FeCo₄Pd₂Pt₃ (Pmm2, no. 25), at 15 GPa / r²SCAN / magnetic moment 1.3 μB/atom
MnB₄ (Immm, no. 71), (100) in-plane biaxial strain of +2.4% / GGA-PBEsol / magnetic moment 0.1 μB/atom
Co₇PtNi₂ (P3m1, no. 156) / r²SCAN / magnetic moment 1.5 μB/atom
TiW₃Co₈ (P3m1, no. 156) / vdW-DF / magnetic moment 0.0 μB/atom